Simulation summary

Crystal	System	Method	Remark	Result
aminated m-HfO2(001) with 3.8 bridging NH2 and 3.8 bridging OH per nm²	etch step *Hf + *NH2 + HBr(g) → *Hf-Br + NH3(g) (HBr turning NH2 into NH3), surface area of 1.06 nm² per cell	HSE06-D3(BJ)//r2SCAN+rVV10	not checked against measurements; the surface is metastable, as it has a lower form	reaction energy (from the separated reactants to the separated products) -0.40 eV; reaction energy (from the separated reactants to the separated products, at the best site found) -0.65 eV; reaction energy (from the separated reactants to the adsorbed products, before desorption) -1.58 eV
otherwise bare Ge(001)-2×1 with one Sn atom paired with the first atom in its dimer	reaction Cl* + H* → HCl(g) (recombinative desorption) at neighbouring atoms of two dimers in one row (Ge-Cl and Ge-H), A = 2.56 nm² per surface cell	RPBE//r2SCAN+rVV10	not checked against measurements	reaction energy (to the separated products) 1.15 eV; reaction energy (to the adsorbed products, before desorption) 1.15 eV; desorption energy of the gaseous product 0.01 eV
dissociation of adsorbed SiH3CH3 into adsorbed CH3 and SiH3 on the Si-terminated (112) surface of tetragonal MoSi2	-	rev-vdW-DF2	not checked against measurements	reaction energy (each species adsorbed separately) -1.09 eV
the reaction SiCl2N(C(CH3)(NCH(CH3)2))(CH(CH3)2)* → iPr-amd* + SiCl2* on Ni/Si-terminated NiSi(111)	iPr-amd: N,N'-diisopropylacetamidinate	RPBE//rev-vdW-DF2	not checked against measurements	reaction energy (each species adsorbed separately) -0.61 eV
H* + MoCl5* → HCl* + MoCl4* on Si-terminated Mo5Si3(110)	-	rev-vdW-DF2	this method puts whole depositions too far uphill; a bond is so stretched that an adsorbate may be little more than its pieces	reaction energy (each species adsorbed separately) 0.78 eV
SiHCl3(ads) → SiCl3(ads) + H(ads) on the Mo(321) surface	-	RPBE//rev-vdW-DF2	not checked against measurements	reaction energy (each species adsorbed separately) -0.96 eV
AlN(0001) fully covered by NH2 and NH3 in a 3:1 ratio, one per top Al site	reaction N-H* + HfCp(NMe2)3 → N-Hf(NMe2)3* + CpH (HfCp(NMe2)3 = (cyclopentadienyl)tris(dimethylamido)hafnium), A = 1.00 nm² per cell	optB88-vdW//r2SCAN+rVV10	not checked against measurements; other bonds change too; the gaseous product is hardly bound there; the polar slab has an unscreened field	reaction energy (from the separated reactants to the adsorbed products) 0.49 eV
TiN(111) with θ(O) = 1 at the next N sites and θ(H) = 1/3 on top of the O	reaction O-H* + hexyne → O-(hexyne·H)* (hexyne = 3-hexyne), A = 0.93 nm² per cell	optB88-vdW//r2SCAN+rVV10	not checked against measurements	reaction energy (from the separated reactants to the adsorbed products) -1.45 eV
conversion of surface-bound cyclo[CCCH2CHCCHCH2CH] to cyclo[CCCH2CHCCCH2CH] by O adatoms, with OH* as co-product, on Ir(111)	-	RPBE//rev-vdW-DF2	not checked against measurements	reaction energy (each species adsorbed separately) 0.16 eV
otherwise clean Si(001)-2x1 strained in plane by +1.5%	reaction SiH2Cl* → SiH2* + Cl* (decomposition of an adsorbed fragment; the group's Cl moves to a surface Si atom that is three or more bonds from its site, and its Si atom bonds to a surface Si atom that is two bonds from its site) at the two atoms of one dimer (Si-SiH2Cl and Si-Cl), A = 2.44 nm² per surface cell	r2SCAN+rVV10	not checked against measurements; a bare dimer is flat rather than buckled in some state; on this stretched face a flat dimer may be lower; the path was followed in a higher electronic state	reaction energy -0.79 eV
reaction AlH(dmap)* → Al(dmap)* + H* on Al-terminated θ-CuAl2(001)	dmap: 1-dimethylamino-2-propoxide	rev-vdW-DF2	this method puts whole depositions too far uphill	reaction energy (each species adsorbed separately) 0.39 eV
scission of chemisorbed CH3CHC into adsorbed CH2CHC and adsorbed H on CsCl-type RuSi(110) with Ru/Si termination	-	rev-vdW-DF2	not checked against measurements	reaction energy (each species adsorbed separately) 0.39 eV
the reaction Al(acac)I2* → Al(acac)I* + I* on Al/Co-terminated CoAl(110)	acac: acetylacetonate	RPBE//rev-vdW-DF2	this method puts whole depositions too far uphill; an adsorbate has partly split; a pose with a barely broken bond is lower	reaction energy (each species adsorbed separately) 0.09 eV
reaction Ir(CH2CHCH2)(a) → Ir(CH2CHCH)(a) + H(a) on IrSi(011), Si termination, b < a < c axis convention	-	RPBE//rev-vdW-DF2	this method puts whole depositions too far uphill	reaction energy (each species adsorbed separately) 0.86 eV
breakdown of CHNH already adsorbed on cobalt (0001) into CH* and NH*	-	r2SCAN+rVV10//rev-vdW-DF2	not checked against measurements	reaction energy (each species adsorbed separately) 0.02 eV
*Al(CH3)3F → *Al(CH3)3 + *F on Al3Ta(110) (Al-terminated)	-	rev-vdW-DF2	this method puts whole depositions too far uphill	reaction energy (each species adsorbed separately) -0.04 eV
otherwise H-covered Si(001)-2×1	reaction CH3* + H* → CH4(g) (recombinative desorption) at neighbouring atoms of two dimers in one row (Si-CH3 and Ge-H), 2.36 nm² cell	HSE06-D3(BJ)//r2SCAN+rVV10	not checked against measurements; a state with two lone dangling bonds may have a lower, spin-polarized form	reaction energy (to the separated products) 1.82 eV; reaction energy (to the adsorbed products, before desorption) 1.69 eV; desorption energy of the gaseous product 0.14 eV
*CH3NH → *CH3N + *H on RuAl(100) (Al-terminated)	-	RPBE//rev-vdW-DF2	not checked against measurements	reaction energy (each species adsorbed separately) 0.75 eV
transfer of a 1,3-cyclohexadiene ligand from adsorbed Ru(C6H6)(chd) to the Ru(10-15) surface to leave adsorbed Ru(C6H6)	chd: 1,3-cyclohexadiene	optB88-vdW//rev-vdW-DF2	this method puts whole depositions too far uphill	reaction energy (each species adsorbed separately) -2.32 eV
cyclo[CH2CH2CH2CH2CH2CH]* → cyclo[CH2CH2CH2CH2CHCH]* + H* on Ni(111)	-	rev-vdW-DF2	not checked against measurements	reaction energy (each species adsorbed separately) -0.35 eV
Cu2O(100) with a bridging OH density of 5.6 nm⁻², as a model of the native oxide on Cu	reaction Ru(tmm)(CO)3 → Ru(tmm)(CO)2* + CO (Ru(tmm)(CO)3 = tricarbonyl(trimethylenemethane)ruthenium) at a full inhibitor layer of 3-hexyne (bound by hexyne + H* → C6H11*; 2.8 per nm²), A = 1.43 nm² per cell	rev-vdW-DF2//r2SCAN+rVV10	not checked against measurements; the separated products may be too high	reaction energy (from the separated reactants to the separated products) 2.18 eV
pristine Cu(111)	reaction Si(nBu)(OH)3 → Si(nBu)(OH)2* + OH* (Si(nBu)(OH)3 = butyltrihydroxysilane), A = 0.88 nm² per cell	optB88-vdW//r2SCAN+rVV10	not checked against measurements	reaction energy (from the separated reactants to the adsorbed products, with the surface annealed) 0.10 eV
non-crystalline LaAlO3	reaction La-O + H2O → La-OH + H-O of one molecule with one La-O bond, for one 2.5 Å bond chosen for a low-energy transition state, attacked La bonded to 6 O, leaving O bonded to 1 Al and 3 La at 91°, 111° and 141° to that bond	PBE0-D3(BJ) on r2SCAN+rVV10 geometries	the same calculation in r2SCAN+rVV10 missed its lab check on reaction energies; a learned potential made the glass; other bonds change too; the search is unsure in glasses with a metal; the attacked bond doesn't fully break	reaction energy (from the free gas and the empty glass, negative if favourable) -1.48 eV
*CHOH → *HCO + *H on NbSi2(10-12) (Si-terminated)	-	r2SCAN+rVV10//rev-vdW-DF2	not checked against measurements; the surface itself rearranges	reaction energy (each species adsorbed separately) -0.77 eV
amorphous Si3N4 with 4.3 NH2 and 4.3 NH per nm²	reaction Ru(chd)(CO)3 → Ru(chd)(CO)2* + CO (Ru(chd)(CO)3 = tricarbonyl(1,3-cyclohexadiene)ruthenium), 1.16 nm² cell	ωB97M-V//r2SCAN+rVV10	not checked against measurements; its edge-sharing tetrahedra may be unusually reactive; one patch of a glass that a learned potential made; the slab has a lower form	reaction energy (from the separated reactants to the adsorbed products) -0.01 eV; reaction energy (from the separated reactants to the separated products) 0.18 eV; desorption energy of the gaseous product 0.19 eV
CH2C* → CHC* + H* on Si/Ti-terminated Ti5Si3(0001)	-	optB88-vdW//rev-vdW-DF2	not checked against measurements; the program warned about an electronic state	reaction energy (each species adsorbed separately) -1.76 eV
CH3N(CH3)CHCHN(CH3)CH3(ads) → CH3N(CH2)CHCHN(CH3)CH3(ads) + H(ads) on Ni-terminated δ-Ni2Si(100) (axes b < a < c)	-	optB88-vdW//rev-vdW-DF2	not checked against measurements	reaction energy (each species adsorbed separately) 0.19 eV
otherwise H-covered Ge(001)-2×1, strained by +1.5% in its plane	reaction Cl* + H* → HCl(g) (recombinative desorption) at the two atoms of one dimer (Ge-Cl and Ge-H), 2.64 nm² cell	RPBE//r2SCAN+rVV10	not checked against measurements	reaction energy (to the separated products) 1.46 eV
RhF* + H* → Rh* + HF* over the Al/Rh-terminated RhAl (110) surface	-	r2SCAN+rVV10//rev-vdW-DF2	this method puts whole depositions too far uphill	reaction energy (each species adsorbed separately) 0.66 eV
elementary step Al(C2H5)3Cl* + * → Al(C2H5)2Cl* + C2H5* on Al-terminated Al3Ti(110)	-	optB88-vdW//rev-vdW-DF2	this method puts whole depositions too far uphill	reaction energy (each species adsorbed separately) -0.21 eV
reaction Co(iPr-amd)* → Co* + iPr-amd* on Co/Si-terminated CoSi(100)	iPr-amd: N,N'-diisopropylacetamidinate	optB88-vdW//rev-vdW-DF2	this method puts whole depositions too far uphill	reaction energy (each species adsorbed separately) 0.31 eV
bond cleavage in CHCHCHCC* yielding CCHCHCC* and H* on the Mo/N-terminated (001) facet of β-phase Mo2N	-	optB88-vdW//rev-vdW-DF2	not checked against measurements	reaction energy (each species adsorbed separately) 0.34 eV